DFT results

crystal & space group & functional & result \\
\hline
Ca1 Mg4 Sc1 & C2/m & r2SCAN & bare conduction-electron plasma energy E$_p$ 4.18 eV; smallest principal Drude plasma energy ħω_p 3.96 eV; lowest bulk plasmon energy 10.77 eV; Q$_{LSP}$ (−ε′/ε″) at 633 nm 0.45; solar absorptance of an opaque sample 32 %; visible light transmittance of a 10 nm film 26 % \\
As2 F12 Sr1 & Pm$\bar{3}$m & r2SCAN & CBM effective mass 0.84 m_0 \\
Bi1 Mn1 O6 W1 & Cc & r²SCAN+U & number of 5d electrons per tungsten atom in filled states 3.0; normalized first moment of the occupied W 5d projected density of states about the VBM -5.32 eV; number of 2p electrons per oxygen atom in filled states 4.9; normalized first moment of the occupied O 2p projected density of states about the VBM -3.58 eV \\
Hf2 O1 Zr1 & Cc & r2SCAN & heat of formation -1.48 eV per atom \\